Computed values

crystal	symmetry	system	method	result
Ti3Rh2In3	P-62m	-	r2SCAN meta-GGA	volume 17.6 Å³/atom
In5PAs4	Imm2	-	DFT (PBEsol)	volume 27.5 Å³/atom
monoclinic ScSb₃Se₄Te₂	Cm, no. 8	uniaxial [010] strain of -3%, laterally clamped	HSE06+D3	calculated smallest direct gap 1.179 eV
tetragonal Sr₃In₂O₅Se	P4/mmm, no. 123	-	HSE06 hybrid DFT	calculated band gap 1.97 eV